DFT results

r²SCAN gives Zr at the Σ5 (001) twist grain boundary in bcc Mo (one solute atom per 0.99 nm²) (remark: only its sign was checked against measurements) a Rice-Wang change in the work of separation per solute atom (negative if embrittling) (solute left where the cleavage finds it) of -0.53 eV and a change in the work of separation per area (solute left where the cleavage finds it) of -0.09 J/m². ωB97M-V/C-PCM//B3LYP-D4 predicts that the aqueous cleavage of the Si-O bond of SiF-O at a bridgehead of the cage Si(OSiH2O)3SiH (a cluster model of SiO2) by H3PO4 (3 further explicit waters, etchant at 1 mol/L, associative path) (remark: this method missed its lab check) has a Gibbs energy of the reactant complex relative to the separated reactants (25 °C) of 33.9 kJ/mol, a Gibbs energy of the first transition state relative to the separated reactants (Si-O forms, 25 °C) of 58.2 kJ/mol, a Gibbs energy of the intermediate relative to the separated reactants (adduct, 25 °C) of 47.7 kJ/mol, a Gibbs energy of the second transition state relative to the separated reactants (Si-O breaks and H transfer, 25 °C) of 68.1 kJ/mol and a Gibbs energy of the product complex relative to the separated reactants (25 °C) of 15.0 kJ/mol. PBEsol predicts that perovskite-type CaTiO₃ co-doped on the Ca sublattice with 1 La and 1 Na per 8 formula units (lowest arrangement found, stress-free, space group Pm, pseudocubic axes a ≤ b ≤ c, single domain at 0 K and fixed strain) (remark: the same calculation in r2SCAN+rVV10 missed its lab check; the perovskite cell's tilts and polarity may come from its cation order; the cell is polar, so this may be a frozen ferroelectric's response; r2SCAN+rVV10 overestimates undoped CaTiO3's permittivity) has a mean static permittivity of 201, a static permittivity along a of 355, a static permittivity along b of 172 and a static permittivity along c of 76.4. DD-PBE0 on HSE06 geometries gives C on Al's site next to F on O's site in alpha-Al2O3 (R-3c) (charge +3, spin 1/2, about C1 symmetry, nucleus: Al with 6 O at 1.83 to 2.00 Å, 1.88 Å from the atom with the most spin) (remark: the isotropic part lacks core polarization) an isotropic ²⁷Al hyperfine coupling a of -25.8 MHz and an axial ²⁷Al hyperfine coupling b (A∥ = a + 2b) of 1.11 MHz. r²SCAN predicts that cubic zinc-blende AlN with 8.33% of the cations substituted by Mg and 4.17% by V (stress-free, one quasi-random Al42Mg4V2N48 cell) (remark: not checked against measurements) has an energy relative to the wurtzite phase of 91.5 meV per formula unit. transition-state theory on RPBE//r2SCAN+rVV10 gives the etch step *Y + *OH + HF(g) → *Y-F + H2O(g) (HF turning OH into H2O; once the site has reacted with 1 HF) on bare (111) surface of cubic bixbyite Y₂O₃ (1.94 nm² cell) (remark: not checked against measurements; a higher saddle may lie on the way; the barrier may be largely the molecule's release from another site) a log10 of the rate of crossing the barrier in s⁻¹ (from the gas at 1 Torr, per free site, 600 °C) of 1.1, a log10 of the rate constant of crossing the barrier in s⁻¹ (from the adsorbed state, 25 °C) of -4.5, a log10 of the rate constant of crossing the barrier in s⁻¹ (from the adsorbed state, 250 °C) of 3.1 and a log10 of the rate constant of crossing the barrier in s⁻¹ (from the adsorbed state, 600 °C) of 7.1. HSE06 predicts that Fe on Ga's site next to interstitial Li in wurtzite GaN (P63mc) (in its lowest form at each charge) (remark: not checked against measurements) has a change in formation energy at a hydrostatic volume change of -1.5% (charge +1, Fermi level at the valence band top) of 110 meV, a change in formation energy at a hydrostatic volume change of +1.5% (charge +1, Fermi level at the valence band top) of -107 meV, a change in formation energy at -2% biaxial strain in the (001) plane (charge +1, Fermi level at the valence band top) of 307 meV, a change in formation energy at +2% biaxial strain in the (001) plane (charge +1, Fermi level at the valence band top) of -160 meV, a change in formation energy at -1% strain under uniaxial stress along [100] in the most favourable orientation (charge +1, Fermi level at the valence band top) of 86 meV and a change in formation energy at +1% strain under uniaxial stress along [100] in the most favourable orientation (charge +1, Fermi level at the valence band top) of -16 meV. HSE06 on r2SCAN geometries predicts that an In atom (neighbours O at 2.12, 2.15, 2.18, 2.26 and 2.34 Å; H at 1.90 Å; nearest metal In at 3.22 Å; 1.9 Å from the defect) at two interstitial H from a split H2 (charge 0; as one H on metal and a hydroxyl; the metals nearest to either H are In at 1.9 Å, In at 2.4 Å, Ga at 2.4 Å, In at 2.5 Å and In at 2.9 Å) in amorphous In-Ga mixed oxide with a molar In-to-Ga ratio of 3:1 (remark: such values missed their lab check, which had only other elements; a learned potential made the glass) has a quadrupole coupling C_Q of ¹¹⁵In of 110 MHz and a field-gradient asymmetry η of 0.47.